{"formula": "wurtzite ZnO with 16.7% Li and 16.7% Sc on the cation sublattice", "case": "stress-free, one quasi-random Zn32Li8Sc8O48 cell", "xc": "r2SCAN+rVV10", "remark": "not checked against measurements", "thickness-mode electromechanical coupling coefficient kt² [%]": 25.5}
{"formula": "wurtzite ZnO alloyed with Be at 8.33% of the cation sites", "case": "(0001) film at -1% biaxial strain, one quasi-random Zn44Be4O48 cell", "xc": "DFT-LDA", "remark": "not checked against measurements", "thickness-mode electromechanical coupling coefficient kt² [%]": 5.5}
{"formula": "wurtzite Al0.75Sc0.25N alloyed with La at 16.7% of the cation sites", "case": "stress-free, one quasi-random Al28Sc12La8N48 cell", "xc": "r2SCAN meta-GGA", "remark": "the same calculation in r2SCAN+rVV10 missed its lab check", "thickness-mode electromechanical coupling coefficient kt² [%]": 10.8}
{"formula": "wurtzite AlN with 4.17% B and 4.17% Y on the cation sublattice", "case": "stress-free, one quasi-random Al44B2Y2N48 cell", "xc": "DFT (PBEsol)", "remark": "the same calculation in r2SCAN+rVV10 missed its lab check", "thickness-mode electromechanical coupling coefficient kt² [%]": 7.8}
{"formula": "wurtzite Al0.67Sc0.33N alloyed with Ca at 4.17% of the metal sites and O at 4.17% of the non-metal sites", "case": "stress-free, one quasi-random Al30Sc16Ca2N46O2 cell", "xc": "r2SCAN+rVV10", "remark": "this method missed its lab check", "thickness-mode electromechanical coupling coefficient kt² [%]": 26.5}
{"formula": "wz-AlN:B (16.7 at.% of cations) with B in unbroken [0001] columns", "case": "stress-free, Al40B8N48 cell", "xc": "r2SCAN+rVV10", "remark": "this method missed its lab check", "thickness-mode electromechanical coupling coefficient kt² [%]": 5.7}
{"formula": "wurtzite Al0.75Sc0.25N with Lu on 2.08% of the cation sites", "case": "stress-free, one quasi-random Al35Sc12LuN48 cell", "xc": "DFT-LDA", "remark": "the same calculation in r2SCAN+rVV10 missed its lab check", "thickness-mode electromechanical coupling coefficient kt² [%]": 19.4}
{"formula": "wurtzite AlN alloyed with Sc at 16.7% of the cation sites", "case": "(0001) film at +2% biaxial strain, one quasi-random Al40Sc8N48 cell", "xc": "DFT-LDA", "remark": "the same calculation in r2SCAN+rVV10 missed its lab check", "thickness-mode electromechanical coupling coefficient kt² [%]": 25.5}
{"formula": "wurtzite-phase Al0.67Sc0.33N in which 4.17% of the anions are replaced by carbon and 4.17% by oxygen", "case": "stress-free, one quasi-random Al32Sc16C2N44O2 cell", "xc": "r2SCAN+rVV10", "remark": "this method missed its lab check", "thickness-mode electromechanical coupling coefficient kt² [%]": 20.5}
{"formula": "wurtzite Al0.67Sc0.33N with 4.17% Mg and 4.17% Si on the cation sublattice", "case": "stress-free, one quasi-random Al28Sc16Si2Mg2N48 cell", "xc": "r2SCAN meta-GGA", "remark": "the same calculation in r2SCAN+rVV10 missed its lab check", "thickness-mode electromechanical coupling coefficient kt² [%]": 19.0}
{"formula": "wurtzite GaN with La on 33.3% of the cation sites", "case": "(0001) film at -1% biaxial strain, one quasi-random Ga32La16N48 cell", "xc": "DFT (PBEsol)", "remark": "not checked against measurements", "thickness-mode electromechanical coupling coefficient kt² [%]": 1.2}
{"formula": "wurtzite Al0.67Sc0.33N with 8.33% Zn and 8.33% Si on the cation sublattice", "case": "stress-free, one quasi-random Al24Sc16Si4Zn4N48 cell", "xc": "DFT-LDA", "remark": "the same calculation in r2SCAN+rVV10 missed its lab check", "thickness-mode electromechanical coupling coefficient kt² [%]": 25.8}
{"formula": "wurtzite Al0.75Sc0.25N alloyed with Y at 8.33% of the cation sites", "case": "stress-free, one quasi-random Al32Sc12Y4N48 cell", "xc": "r2SCAN+rVV10", "remark": "this method missed its lab check", "thickness-mode electromechanical coupling coefficient kt² [%]": 17.7}
{"formula": "wurtzite GaN with Y on 16.7% of the cation sites", "case": "(0001) film at -3% biaxial strain, one quasi-random Ga40Y8N48 cell", "xc": "DFT (PBEsol)", "remark": "not checked against measurements", "thickness-mode electromechanical coupling coefficient kt² [%]": 1.2}
{"formula": "wurtzite Al0.75Sc0.25N with 2.08% Mg and 2.08% Zr on the cation sublattice", "case": "stress-free, one quasi-random Al34Sc12ZrMgN48 cell", "xc": "r2SCAN+rVV10", "remark": "this method missed its lab check", "thickness-mode electromechanical coupling coefficient kt² [%]": 16.3}
{"formula": "wurtzite Al0.75Sc0.25N alloyed with B at 8.33% of the cation sites", "case": "(0001) film at -2% biaxial strain, one quasi-random Al32Sc12B4N48 cell", "xc": "DFT (PBEsol)", "remark": "the same calculation in r2SCAN+rVV10 missed its lab check", "thickness-mode electromechanical coupling coefficient kt² [%]": 10.3}
{"formula": "wurtzite AlN alloyed with B at 8.33% of the cation sites", "case": "(0001) film at -3% biaxial strain, one quasi-random Al44B4N48 cell", "xc": "DFT (PBEsol)", "remark": "the same calculation in r2SCAN+rVV10 missed its lab check", "thickness-mode electromechanical coupling coefficient kt² [%]": 1.9}
{"formula": "wurtzite AlN with 4.17% Li and 4.17% P on the cation sublattice", "case": "stress-free, one quasi-random Al44Li2P2N48 cell", "xc": "r2SCAN meta-GGA", "remark": "the same calculation in r2SCAN+rVV10 missed its lab check", "thickness-mode electromechanical coupling coefficient kt² [%]": 6.5}
{"formula": "wurtzite GaN with Ca on 8.33% of the cation sites and Hf on 8.33% of the cation sites", "case": "stress-free, one quasi-random Ga40Ca4Hf4N48 cell", "xc": "HSE06 hybrid DFT", "remark": "not checked against measurements", "thickness-mode electromechanical coupling coefficient kt² [%]": 3.6}
{"formula": "wurtzite AlN alloyed with Lu at 33.3% of the cation sites", "case": "(0001) film at -1% biaxial strain, one quasi-random Al32Lu16N48 cell", "xc": "DFT-LDA", "remark": "the same calculation in r2SCAN+rVV10 missed its lab check", "thickness-mode electromechanical coupling coefficient kt² [%]": 14.0}
{"formula": "wurtzite Al0.75Sc0.25N with O on 6.25% of the anion sites and compensating vacancies on 2.08% of the cation sites", "case": "(0001) film at -3% biaxial strain, one quasi-random Al35Sc12N45O3 cell", "xc": "DFT (PBEsol)", "remark": "the same calculation in r2SCAN+rVV10 missed its lab check", "thickness-mode electromechanical coupling coefficient kt² [%]": 6.1}
{"formula": "wurtzite AlN with 16.7% Ca and 16.7% Ti on the cation sublattice", "case": "(0001) film at -3% biaxial strain, one quasi-random Al32Ca8Ti8N48 cell", "xc": "r2SCAN+rVV10", "remark": "this method missed its lab check", "thickness-mode electromechanical coupling coefficient kt² [%]": 2.7}
{"formula": "wurtzite-phase GaN", "case": "(0001) film at -3% biaxial strain", "xc": "DFT (PBEsol)", "remark": "not checked against measurements", "thickness-mode electromechanical coupling coefficient kt² [%]": 0.5}
{"formula": "wurtzite AlN with 16.7% Mg and 16.7% Ti on the cation sublattice", "case": "(0001) film at 0% biaxial strain, one quasi-random Al32Mg8Ti8N48 cell", "xc": "r2SCAN meta-GGA", "remark": "the same calculation in r2SCAN+rVV10 missed its lab check", "thickness-mode electromechanical coupling coefficient kt² [%]": 10.9}
{"formula": "wurtzite GaN alloyed with Sc at 25% of cation sites, with Sc filling contiguous (0001) planes in turn", "case": "stress-free, Ga36Sc12N48 cell", "xc": "DFT-LDA", "remark": "not checked against measurements", "thickness-mode electromechanical coupling coefficient kt² [%]": 2.1}
{"formula": "wurtzite GaN with Lu on 8.33% of the cation sites", "case": "(0001) film at -2% biaxial strain, one quasi-random Ga44Lu4N48 cell", "xc": "r2SCAN+rVV10", "remark": "not checked against measurements", "thickness-mode electromechanical coupling coefficient kt² [%]": 1.2}
{"formula": "wurtzite AlN with Y on 16.7% of the cation sites", "case": "(0001) film at +1% biaxial strain, one quasi-random Al40Y8N48 cell", "xc": "DFT-LDA", "remark": "the same calculation in r2SCAN+rVV10 missed its lab check", "thickness-mode electromechanical coupling coefficient kt² [%]": 14.6}
{"formula": "wurtzite Al0.67Sc0.33N alloyed with La at 16.7% of the cation sites", "case": "(0001) film at -1% biaxial strain, one quasi-random Al24Sc16La8N48 cell", "xc": "r2SCAN meta-GGA", "remark": "the same calculation in r2SCAN+rVV10 missed its lab check", "thickness-mode electromechanical coupling coefficient kt² [%]": 9.6}
{"formula": "wurtzite GaN alloyed with Sc at 8.33% of the cation sites", "case": "(0001) film at -1% biaxial strain, one quasi-random Ga44Sc4N48 cell", "xc": "DFT (PBEsol)", "remark": "not checked against measurements", "thickness-mode electromechanical coupling coefficient kt² [%]": 1.6}
{"formula": "wurtzite GaN alloyed with Lu at 16.7% of the cation sites", "case": "stress-free, one quasi-random Ga40Lu8N48 cell", "xc": "DFT-LDA", "remark": "not checked against measurements", "thickness-mode electromechanical coupling coefficient kt² [%]": 4.9}
{"formula": "wurtzite Al0.67Sc0.33N with 8.33% Mg and 8.33% Si on the cation sublattice", "case": "stress-free, one quasi-random Al24Sc16Si4Mg4N48 cell", "xc": "r2SCAN+rVV10", "remark": "this method missed its lab check", "thickness-mode electromechanical coupling coefficient kt² [%]": 23.3}
{"formula": "wurtzite Al0.75Sc0.25N alloyed with La at 8.33% of the cation sites", "case": "(0001) film at -1% biaxial strain, one quasi-random Al32Sc12La4N48 cell", "xc": "r2SCAN+rVV10", "remark": "this method missed its lab check", "thickness-mode electromechanical coupling coefficient kt² [%]": 12.1}